Calculated properties

Calculations on Ir on Ga's site in wurtzite GaN (P63mc) (net spin 2 μB at charge 0 and 3 μB at charge -1) with HSE (remark: such values missed their lab check) yield an emission width at 0 K (hole capture at charge -1) of 0.38 eV. With PBE0-D3(BJ) on r²SCAN+rVV10 geometries, we obtain for one triplet O2 molecule in SiBCN (amorphous, 8 at% H, model formula Si28B24N54C8H10) (at one cell's bottleneck, in a ring of 5 Si, 4 B, 1 C and 8 N atoms, centred 1.67 Å from the nearest atom of the undisturbed glass, closest contact O to H 1.85 Å) (remark: not checked against measurements; the glass is a bond-switching model; the search can miss sites where the gas takes an electron or reacts; for the intact gas, which may also react with the glass; another electronic state may be lower) a barrier to permeation (highest point of the easiest path through the glass, relative to the free gas) of 0.54 eV and a barrier to diffusion (highest point of the easiest path through the glass, relative to the lowest site) of 0.79 eV. With RPBE//rev-vdW-DF2, we obtain for adsorbed AlH3 on Al/Sc-terminated Al3Sc(111) (remark: the same calculation in rev-vdW-DF2 missed its lab check on binding energies; some starts fell apart, so it may be short-lived) a harmonic free energy of adsorption at 10 Pa (200 °C) of -0.26 eV, a harmonic free energy of adsorption at 10 Pa (300 °C) of -0.02 eV and a harmonic free energy of adsorption at 10 Pa (400 °C) of 0.21 eV. With r²SCAN, we obtain for a Ga atom (bonded to 4 O; 3.11 Å from the defect) at interstitial H (charge -1; as H on metal; nearest metals Ga at 1.6 Å, Ga at 2.6 Å, Ga at 3.1 Å, Ga at 3.2 Å and Ga at 3.3 Å) in non-crystalline In-Ga oxide of metal composition In:Ga = 1:5 (remark: such values missed their lab check; a learned potential made the glass; usually not the lowest form at this charge) a quadrupole coupling C_Q of ⁷¹Ga of -10.1 MHz and a field-gradient asymmetry η of 0.27.